Task: estimate the LDA result for Al1 As5 Ga1 In3 [Cm, no. 8] (remark: doubtful: it includes the strain energy of another functional's geometry).
Answer: ΔH_mix relative to In3Ga2As5 (Imm2) and In3Al2As5 (Imm2) 0.431 meV atom⁻¹